Simulation summary

[RPBE] regular Hf-O bond near the interface of HfO2/nitrided SiO2 on Si(001), 1.1 Å into the amorphous SiO2 from interface 2, the first interface of SiO2 with HfO2, total charge 0, reaction: Hf-O + HF → Hf-F + H-O (remark: one path at one site in one model; may include a change elsewhere in the stack; the end is hardly a minimum; not checked against measurements): final-state energy, EFS, with the bare neutral site and HF in the gas phase as the energy zero = 2.11 eV